Within WC, a (110)-oriented MoNi4 surface (I4/m) (8.1 Å thick film) (remark: doubtful: it includes the strain energy of another functional's geometry) is found to have a surface energy per unit area of 2.85 J/m2.
Within GGA-PBEsol, a (11-20)-oriented CSnTeZn surface (R3m) (7.6 Å thick film) is found to have a surface energy per unit area of 0.63 J/m2.
Within PBE+U, a (100)-oriented SSeZn2 surface (Pmn2_1) (3.9 Å thick film) (remark: doubtful: it includes the strain energy of another functional's geometry) is found to have a surface energy per unit area of 0.26 J/m2.
a (100)-oriented HfN6Ti5 surface (C2/m) (13.6 Å thick film) was studied in optB88-vdW (remark: doubtful: it includes the strain energy of another functional's geometry), where its surface energy per unit area equals 3.09 J/m2.
Within PET-OMat-S (machine-learned potential), the (11-20) surface of TiMoN2 (P-3m1) (9.9 Å film) is found to have a surface energy per unit area of 1.99 J/m2.
a (001)-oriented fcc In surface (9.5 Å thick film) was studied in DFT-LDA (remark: doubtful: it includes the strain energy of another functional's geometry), where its surface energy per unit area equals 0.57 J/m2. As measured, In (I4/mmm) has a mean surface energy of 0.674 J/m² (high temperature, near melting point).
Within GGA-PBEsol, the (11-20) surface of O3-type NaCrS2 (R-3m) (5.3 Å film) is found to have a surface energy per unit area of 0.84 J/m2.
Within non-SCC DFTB (tight binding), a (001) slab of moganite (O2Si) (3.4 Å thick film) is found to have a surface energy per unit area of 1.03 J/m2. Experimentally, O2Si (phase not stated) has a mean surface energy of 0.287 J/m².
a (11-20)-oriented GaIn4Sb5 surface (R3m) (4.6 Å thick film) was studied in GGA-PBEsol, where its surface energy per unit area equals 0.38 J/m2.
The (10-10) surface of wurtzite MgO (P63mc) (17.2 Å film) was studied in rigid-ion Morse (force field), where its surface energy per unit area equals 1.22 J/m2. In experiments on MgO (Fm-3m), the mean surface energy is 1.2 J/m² (298 K).
Within GGA-PBEsol, a (100)-oriented BiKZn surface (P4/nmm) (7.1 Å thick film) is found to have a surface energy per unit area of 0.31 J/m2.
a (110)-oriented Cu surface (5.1 Å thick film) was studied in GGA-PBEsol, where its surface energy per unit area equals 1.89 J/m2. When Cu (Fm-3m) is measured, the mean surface energy is 1.67 J/m² (solid-vapour, used for boundary data at 1065 C).
Within GGA-PBE, a (0001)-oriented Mo4Ta surface (R-3m) (4.6 Å thick film) (remark: doubtful: it includes the strain energy of another functional's geometry) is found to have a surface energy per unit area of 2.87 J/m2.
Within DFT-LDA, a (100)-oriented tetragonal ClOY surface (P4/nmm) (7.8 Å thick film) (remark: doubtful: it includes the strain energy of another functional's geometry) is found to have a surface energy per unit area of 1.02 J/m2.
The (100) surface of TaW (Cmmm) (11.2 Å film) was studied in PET-MAD-S 1.6 (machine-learned potential), where its surface energy per unit area equals 3.52 J/m2.
a (001)-oriented S2Sn surface (Fd-3m) (5.2 Å thick film) was studied in r²SCAN, where its surface energy per unit area equals 0.38 J/m2.
Within r²SCAN, a (010)-oriented marcasite-type NiSb2 surface (12.5 Å thick film) is found to have a surface energy per unit area of 0.85 J/m2.
a (110)-oriented AlAsINa surface (Fmmm) (14.7 Å thick film) was studied in GGA-PBE, where its surface energy per unit area equals 0.22 J/m2.
The (110) surface of TiNbRuAl2 (I4mm) (4.3 Å film) was studied in DFT-LDA (remark: doubtful: it includes the strain energy of another functional's geometry), where its surface energy per unit area equals 2.06 J/m2.
Within DFT-LDA, a (110)-oriented NbP surface (I4_1md) (5.9 Å thick film) (remark: doubtful: it includes the strain energy of another functional's geometry) is found to have a surface energy per unit area of 2.61 J/m2.
Within DFT-LDA, a (110)-oriented Ge2W surface (I4/mmm) (7.0 Å thick film) (remark: doubtful: it includes the strain energy of another functional's geometry) is found to have a surface energy per unit area of 1.98 J/m2.
a (0001)-oriented hexagonal close-packed Ni surface (6.0 Å thick film) was studied in r²SCAN (remark: doubtful: it includes the strain energy of another functional's geometry), where its surface energy per unit area equals 2.03 J/m2. In experiments on Ni (Fm-3m), the mean surface energy is 2.385 J/m² (high temperature, printed temperature unit doubtful).
Within DFT-LDA, a (110)-oriented S4SnTi surface (Imma) (7.6 Å thick film) is found to have a surface energy per unit area of 0.51 J/m2.
Within MACE-MPA-0 (machine-learned potential), a (001)-oriented AsCo surface (Pnma) (8.8 Å thick film) is found to have a surface energy per unit area of 1.12 J/m2.